Compound, Functional, Remark, C-F bond length in the transition state (breaking bond) [Å], Magnitude of the TS imaginary frequency with the slab atoms held fixed [cm^-1], net adsorbate charge at the transition state from Bader analysis [e], ZPE correction to the forward barrier [eV]
the reaction CH3F* → CH3* + F* on Al-terminated NiAl(100), rev-vdW-DF2, a structure isn't fully relaxed; the program warned about an electronic state, 1.82, 392, -0.49, -0.10